Crystal & Symmetry & Case & Theory & Remark & Result \\
\hline
triclinic Ga4TeS3H4 & P1 & - & HISS & doubtful: it includes the strain energy of another functional's geometry & ΔH_mix relative to GaSH (P1) and GaTeH (P1) 28.59 meV/atom \\
monoclinic CsTlK2I4 & P2/m & - & PBEsol & - & B_0 13 GPa \\
monoclinic MgCd3TeS3 & Cm & - & PBEsol & - & effective mass of electrons 0.14 m0 \\
tetragonal MgIn2GeN4 & I-42m & - & PBEsol & without LO-TO splitting & highest-frequency Γ mode without LO–TO splitting 677 1/cm \\
tetragonal Nb2Pd & I4/mcm & -2.4% biaxial strain parallel to (001) & r2SCAN & - & lattice constant a 6.220 Å; c 5.249 Å; ρ 9.558 g/cm³; mean NN distance 2.618 Å; shortest Pd nearest-neighbour distance 2.625 Å; maximum first-shell bond length around palladium 2.712 Å \\
tetragonal Mo2IrSi3 & P4/mmm & +1% biaxial strain parallel to (110) & PBEsol+DMFT & - & theoretical band gap 0.00 eV \\
tetragonal Ta3Cu & P4/mmm & - & HSE06 & - & B_0 190 GPa \\
tetragonal ZrSb2 & P4/nmm & - & HSE06 & - & DOS near E_F (about ±0.2 eV) 0.347 states/eV per atom \\
CuGaSeTe & I212121 & +0.8% biaxial strain in the (100) plane & PET-OMat-S+D3(BJ) (machine-learned potential) & without LO-TO splitting & highest-frequency Γ mode without LO–TO splitting 222 1/cm \\
rhombohedral B5N2As2Sb & R3m & - & r2SCAN & - & softest optical mode frequency at q = 0 (negative if unstable) 51.82 1/cm \\
hexagonal HfZrIn & P63/mmc & - & PET-OMAD-S (machine-learned potential) & - & B_0 103 GPa \\
NiAs-type NbS & - & uniaxial [1-100] strain of +2%, laterally clamped & mBEEF & - & DOS near E_F (about ±0.2 eV) 0.637 states/eV per atom; average band velocity magnitude at E_F 5.515 10⁵ m/s; strain energy E_s 4.142 meV/atom; longitudinal stress in uniaxial tension (+) or compression (−) 5.067 GPa \\